| formula | space group | case | method | remark | result |
|---|---|---|---|---|---|
| cubic In₂O₃ | - | complex formed by a C substitutional on O and a Ga substitutional on In (C_{O}–Ga_{In}), lowest-energy configuration for each charge state | hybrid DFT (HSE06) | an unsure charge correction; not checked against measurements | pressure coefficient of the transition level's height above the valence band (+4/+3) -11 meV/GPa; pressure coefficient of the transition level's depth below the conduction band (+4/+3) 48 meV/GPa |
| rhombohedral AlLaO₃ | R3̄c, no. 167 | complex formed by a N substitutional on O and a vacancy on the La sublattice (N_{O}–V_{La}), lowest-energy configuration for each charge state | DFT (r2SCAN) | rough, as the host's stress is far from linear; its two charges lie on unlike sites or axes; not checked against measurements | pressure coefficient of the transition level's height above the valence band (+1/-3) 0 meV/GPa; pressure coefficient of the transition level's depth below the conduction band (+1/-3) -5 meV/GPa |